Computed values

We ran DFT (r2SCAN) on the (110) face of Mg3Al2 in P4132 (remark: on (110), next to Mg) and found that its Ea(H2(g) dissociative adsorption, r2SCAN) is 0.776 eV, its dissociative chemisorption energy of H2 with fragments on neighbouring sites at the r²SCAN level is -0.64 eV and its transition-state (TS) energy for H2 splitting at the r2SCAN level is 0.78 eV.
When the (12-31) face of Nb2Co12P7 in P-6 is calculated with the study of a molecule's splitting in DFT (r2SCAN, on a path from the gas that only a learned potential relaxed) (remark: on the CoP2 side of (12−31)), the Ea(H2(g) dissociative adsorption, r2SCAN) is 0 eV.
We ran DFT (r2SCAN) on the (001) face of PbYO in P4/nmm (remark: on the Y side of (001), nearest to Y) and found that its Ea(H2(g) dissociative adsorption, r2SCAN) is 0.139 eV.
When the (100) surface of Li2ZnGeTe4 in I-4 is calculated with DFT (r2SCAN) (remark: on (100), next to Li, Te and Zn), the Ea(H2(g) dissociative adsorption, r2SCAN) is 0.818 eV, the r2SCAN activation energy for dissociation of adsorbed H2 is 1.04 eV, the transition-state (TS) energy for H2 splitting at the r2SCAN level is 0.82 eV and the dissociative chemisorption energy of H2 with fragments on neighbouring sites at the r²SCAN level is 0.22 eV.
When the (100) face of antiperovskite Mn3ZnN is calculated with DFT (r2SCAN) (remark: on the MnZn side of (100), next to Mn), the Ea(H2(g) dissociative adsorption, r2SCAN) is 0.17 eV and the transition-state (TS) energy for H2 splitting at the r2SCAN level is 0.17 eV.
We ran DFT (r2SCAN) on the (210) face of NbRhP in Pnma (remark: on (210), with the saddle 0.21 eV below the gas) and found that its Ea(H2(g) dissociative adsorption, r2SCAN) is 0 eV.
We ran DFT (r2SCAN) on the (001) face of Mg2ZrSn in P4/nmm (remark: on the Sn side of (001), next to Sn) and found that its Ea(H2(g) dissociative adsorption, r2SCAN) is 0.81 eV, its transition-state (TS) energy for H2 splitting at the r2SCAN level is 0.81 eV and its dissociative chemisorption energy of H2 with fragments on neighbouring sites at the r²SCAN level is 0.14 eV.
We ran DFT (r2SCAN) on the (010) face of SrRhSn4 in Cmcm (remark: on (010), next to Sn and Sr) and found that its Ea(H2(g) dissociative adsorption, r2SCAN) is 0.86 eV, its r2SCAN activation energy for dissociation of adsorbed H2 is 0.97 eV and its transition-state (TS) energy for H2 splitting at the r2SCAN level is 0.86 eV.